Compound	Symmetry	System	Functional	Remark	Barrier for holes from InP by HSE06 [eV]	Limiting barrier from InP by HSE06 [eV]
KY2AgO4	P-3m1	(0001) surface, against: InP	band alignment (HSE06, as a correction to r2SCAN)	about 3.5 eV more on a face of like energy	-3.97	-3.97